Computed values

| crystal | space group | system | method | remark | Li displacement from the ideal lattice site [Å] |
|---|---|---|---|---|---|
| 3C-carborundum | F-43m | Li replacing Si, charge state -1, 2 unpaired electrons | DFT (r2SCAN) | rough, as its electronic state depends on the k-points | 0.07 |